First-principles data

Compound & Space group & System & Theory & Electronic density of states near the Fermi level (within about 0.2 eV) [states/eV per atom] \\
\hline
Mg6AuGa & I4/mmm & - & r2SCAN+D3(BJ) & 0.325 \\
SrCuGe & P213 & (001) surface, 12.9 Å film & mBEEF & 0.538 \\